Calculated properties

transition-state theory on ωB97M-V//r2SCAN+rVV10 gives the reaction Ni(CO)4 → Ni(CO)3* + CO (neutral ligand's displacement) on hydroxylated (101) surface of α-cristobalite SiO₂, 4.9 OH nm⁻², all single silanols (1.63 nm² surface cell) (remark: not checked against measurements) a log₁₀ of the rate of crossing the barrier from the gas, per free site, in s⁻¹, at p = 1 Torr and T = 100 °C of -4.6, a log₁₀ of the rate of crossing the barrier from the gas, per free site, in s⁻¹, at p = 1 Torr and T = 200 °C of -3.0, a log₁₀ of the rate of crossing the barrier from the gas, per free site, in s⁻¹, at p = 1 Torr and T = 300 °C of -2.0, a log₁₀ of the rate of crossing the barrier from the gas, per free site, in s⁻¹, at p = 1 Torr and T = 400 °C of -1.3, a log10 of the rate constant in s⁻¹ from the adsorbed state at 100 °C of 1.1 and a log10 of the rate constant in s⁻¹ from the adsorbed state at 200 °C of 3.8.